DFT results

Formula & Space group & Case & lab value & Functional & Calculated band gap [eV] \\
\hline
SiGe & P4₁22, tetragonal & (0 0 1) slab, 4.2 Å thick hydrogen-passivated film & Si0.5Ge0.5 (alloy, amorphous): optical gap = 1.45 eV (film, hydrogenated a-Si,Ge:H, about 50 at.% Ge, glow discharge, Tauc plot) & HISS & 3.64 \\
Zn₃Be₂Se₅ & R3m, rhombohedral & - & - & HSE06 & 2.96 \\
YbNiGa & Pnma & (001) surface, 3.7 Å film & - & HSEsol & 0.00 \\
AlNiRhY₂ & Imm2, orthorhombic & - & - & PBEsol & 0.00 \\